First-principles data

[MS-B86bl] InPd2 (space group Pnma), (010) surface plane, film thickness 10.4 Å: D(E) averaged from about 0.2 eV below to about 0.2 eV above EF = 0.411 states/eV per atom
[r2SCAN+SOC] Sc3CAs (space group Cmcm), neutral As self-interstitial, 30-atom supercell, elemental reference states: E_f = 1.44 eV
[hybrid DFT (HSE06)] CoFrF3 (space group P63/mmc): theoretical maximum bandgap in the neighbourhood of the Fermi energy = 3.764 eV, theoretical energy of the lowest unoccupied state relative to the highest occupied state = 3.764 eV, largest on-site spin moment = 2.716 μB
[SG4] Co3Si (space group P63/mmc), As atom occupying a Co lattice site, 1 out of 18: D(E) averaged from about 0.4 eV below to about 0.4 eV above EF = 1.242 states/eV per atom
[WC] BiGaPt2Hf2 (space group I-42d): hole effective mass mh* harmonically averaged over directions = 0.379 m₀
[MGGAC] PbZr3O7 (space group P21/m): theoretical energy band gap = 3.57 eV
[DFT (LDA)] ZrSn3S4Se4 (space group C2/m), Cl substituting for S (next to 3 Sn), 1 in 8 (remark: doubtful: it includes the strain energy of another functional's geometry): substitution energy = -0.98 eV
[DFT-PBEsol] Rb4OBr2 (space group I4/mmm), (100) surface plane, film thickness 8.1 Å: conduction band minimum below the vacuum level = 1.77 eV
[DFT-PBEsol] Ag12Ga3Sn (space group P4/mmm) (remark: doubtful): D(E) averaged from about 0.4 eV below to about 0.4 eV above EF = 0.340 states/eV per atom
[DFT (r2SCAN)] Rb2InBiBrCl5 (space group P1): hole effective mass mh* harmonically averaged over directions = 0.348 m₀, energy relative to the composition-weighted average of Rb2InBiCl6 and Rb2InBiBr6 in their R3 forms = -1.059 meV per atom
[hybrid DFT (HSE06)] In2Al2Se3S (space group Cm) (remark: doubtful: it includes the strain energy of another functional's geometry): energy relative to the composition-weighted average of InAlS2 and InAlSe2 in their C2/m forms = 5.295 meV per atom
[hybrid DFT (HSE06)] CuNb2CS2 (space group P3m1), neutral Cu on the S site (6-fold site), 24-atom supercell, elemental reference states (remark: doubtful: it includes the strain energy of another functional's geometry): E_f = 3.03 eV
[SevenNet-0 (machine-learned potential)] ZrTiCo2Ni2Zn2 (space group P-4m2): volume = 13.3 A^3/atom
[AM05] Ba2SrCa (space group F-43m), Cd substituting for Ca, 1 in 8 (remark: doubtful: it includes the strain energy of another functional's geometry): substitution energy = -0.06 eV
[r2SCAN+D3(BJ)-ATM] SnMgSr2 (space group Fm-3m), (110) surface plane, film thickness 8.5 Å: specific surface energy = 0.65 J/m2
[r2SCAN+D3(BJ)] LaC8 (space group P6/mmm), (10-11) surface plane, film thickness 12.7 Å: D(E) averaged from about 0.2 eV below to about 0.2 eV above EF = 0.166 states/eV per atom